Simulation summary

ruthenium molybdenum silicide (Ru2MoSi6) [I4/mmm, No. 139]
functional: MACE-MPA-0 (machine-learned potential)
formation energy: -0.32 eV per atom

gold gallium sulfide (AuGaS2) [C2/m, No. 12]
functional: DFT-PBEsol
density of states within about 0.2 eV of the Fermi level: 0.297 states/eV per atom
mean Fermi velocity: 5.639 10⁵ m/s

Ga4AlN5 [R3m], +1.12% shear strain between [1-100] and [0001]
functional: SevenNet-0+D3(BJ) (machine-learned potential)
energy relative to the unstrained cell: 0.344 meV/atom
shear stress: 0.869 GPa

SrCo2P3 [P21/c]
functional: DFT-PBE
largest spin moment on one atom: 0.410 μB